Calculated properties

Q: What does r²SCAN+rVV10//rev-vdW-DF2 give for the reaction Al(CH3)2Cl* → Al(CH3)2* + Cl* on Al-terminated γ-TiAl(110) precovered with 8.8 CH3 per nm² (1.37 nm² cell) (remark: the same calculation in rev-vdW-DF2 missed its lab check on clean surfaces' barriers; the layer has a lower arrangement that the search missed; the barrier may be too high, as the path starts above the reactants' lowest state; the saddle has no imaginary mode on a rigid slab; the surface itself rearranges; counts from the reactant's rearranged layer; the top may be too high, as its layer is in a higher form than the reactant's; the search may have missed a lower arrangement of the layer; may include a further rebuilding of the surface; the layer is metastable; the slab's lower magnetic state isn't used)?
A: The transition-state energy relative to the gas-phase reactant is 0.71 eV.

Task: estimate the r²SCAN+rVV10//rev-vdW-DF2 result for the reaction MoO2Br2* → MoOBr2* + O* on Mo(321) precovered with 7.2 CH3 per nm² (1.11 nm² cell) (remark: the same calculation in rev-vdW-DF2 missed its lab check on clean surfaces' barriers; the barrier may be too high, as the path starts above the reactants' lowest state; the layer rearranges into a higher form than its reference, and a lower one may exist; the search may have missed a lower arrangement of the layer).
Answer: transition-state energy relative to the gas-phase reactant -3.26 eV and ΔΔE_TS (covered − clean, each vs. gas phase) 3.70 eV